Computed values

r2SCAN run on CoFe3 (space group Cmcm) finished: normalized volume derivative of the magnetic moment, (V/M)(dM/dV) = 0.39, K = 202 GPa
r2SCAN run on Cr2C (space group P-31m) finished: normalized volume derivative of the magnetic moment, (V/M)(dM/dV) = 2.73, K = 155 GPa
r²SCAN+rVV10 run on GaMnSr2Se5 (space group Cmc21) finished: normalized volume derivative of the magnetic moment, (V/M)(dM/dV) = 0.31, K = 45.5 GPa
r2SCAN run on ScYLa4 (space group Cmmm) finished: normalized volume derivative of the magnetic moment, (V/M)(dM/dV) = 1.44, K = 28.3 GPa
r2SCAN run on FeCrV (space group P4/nmm) finished: normalized volume derivative of the magnetic moment, (V/M)(dM/dV) = 1.77, K = 133 GPa
r2SCAN run on Au3Pd4Fe (space group P4/mmm) finished: normalized volume derivative of the magnetic moment, (V/M)(dM/dV) = 0.08, K = 170 GPa
r2SCAN run on RhCu3F8 (space group C222) finished: normalized volume derivative of the magnetic moment, (V/M)(dM/dV) = 0.02, K = 52.9 GPa
r2SCAN run on RuRhPt6 (space group C2/m) finished: normalized volume derivative of the magnetic moment, (V/M)(dM/dV) = 7.44, K = 255 GPa